{"compound": "YTaAs", "space_group": "I4/mmm", "method": "PET-OMAD-S (machine-learned potential)", "ΔHf [eV/atom]": -0.87}
{"compound": "Ta4MoC4", "space_group": "No. 87", "method": "HSE06", "elastic tensor component C33 [GPa]": 732.9, "elastic tensor component C44 [GPa]": 172.2, "Hill-averaged Poisson ratio": 0.219, "speed of sound (longitudinal, polycrystalline) [km s⁻¹]": 6.578, "S-wave velocity of the polycrystalline material [km s⁻¹]": 3.944, "elastic Debye temperature θD [K]": 571.1}
{"compound": "TaW", "space_group": "No. 11", "method": "PBEsol", "calculated band gap Eg [eV]": 0.00}
{"compound": "wolframite indium niobate", "method": "HSE06", "softest optical mode frequency at q = 0 (negative if unstable) [cm-1]": 119.0}
{"compound": "In4TeSe2S", "space_group": "Cm", "method": "PET-MAD-S 1.6+D3(BJ) (machine-learned potential)", "Hill-averaged shear modulus GH [GPa]": 15.30, "Hill-averaged Young's modulus [GPa]": 38.91, "Hill-averaged Poisson ratio": 0.272}
{"compound": "In4Al3As2Sb5", "space_group": "No. 160", "method": "vdW-DF", "remark": "doubtful: it includes the strain energy of another functional's geometry", "ΔHf [eV/atom]": -0.20}
{"compound": "In4NSb3", "space_group": "No. 160", "method": "r2SCAN", "electronic density of states near the Fermi level (within about 0.2 eV) [states/eV per atom]": 0.154}
{"compound": "Sn7Pb", "space_group": "P-43m", "method": "PBEsol+D3(BJ)", "remark": "doubtful: it includes the strain energy of another functional's geometry", "mixing energy relative to Sn and Pb in the Fd-3m structure [meV per atom]": 10.27}
{"compound": "HfIr", "space_group": "Pmma", "method": "r2SCAN", "V/N [Å3/atom]": 17.4}
{"compound": "LuInS2", "space_group": "No. 160", "method": "PBEsol", "CBM effective mass [m_e]": 0.32}
{"compound": "InAl2NP2", "space_group": "No. 119", "system": "-4.5% [001] uniaxial strain", "method": "HSE06", "calculated direct band gap [eV]": 1.470}
{"compound": "TaNb2Mo2Rh", "space_group": "No. 107", "system": "external pressure of 16 GPa", "method": "r2SCAN", "volume change [%]": -5.964}